a-InGaZnO4 obtained at a quenching rate of 270 K ps⁻¹, H atom (neighbours Zn at 1.61 Å (which has 3 O), Zn at 1.64 Å (2 O); nearest O at 2.93 and 3.04 Å) at an O vacancy holding two H (charge 0; as two H on metals; the missing O was bonded to 3 Zn; nearest metals Zn at 1.6 Å, Zn at 2.1 Å, Zn at 2.3 Å, Zn at 3.1 Å and In at 3.7 Å) / r2SCAN meta-GGA (remark: such values missed their lab check, which had only other elements; a learned potential made the glass) / quadrupole coupling C_Q of ²H: 0.102 MHz / field-gradient asymmetry η: 0.10